AsMgO6V [Cm, #8], +1.5% [001] uniaxial strain by LDA (remark: doubtful) -> hole effective mass (harmonic mean over directions) 4.047 m₀
AlGaIn2O6 [R3, #146] by vdW-DF-cx -> hole effective mass (harmonic mean over directions) 1.597 m₀
W3S4Se2, sheet by PBEsol -> hole effective mass (harmonic mean over directions) 0.437 m₀
S4SnZn3 [Pm, #6] by rev-vdW-DF2 -> hole effective mass (harmonic mean over directions) 1.421 m₀
zinc blende ZnS, biaxially strained by +2.4% in the (001) plane, cell otherwise fixed by revPBE -> hole effective mass (harmonic mean over directions) 0.372 m₀; vs measured: unstrained ZnS (zincblende, F-43m): hole mass = 0.59 m_e (300 K)
hafnium(IV) selenide, nanosheet by PBE -> hole effective mass (harmonic mean over directions) 0.182 m₀, mean in-plane stiffness (2D Young's modulus) 66.22 N/m
Pb5ZnS5Se [P2] by LDA (remark: doubtful) -> hole effective mass (harmonic mean over directions) 0.360 m₀
Al4AsP3 [Amm2, #38] by r2SCAN -> hole effective mass (harmonic mean over directions) 0.330 m₀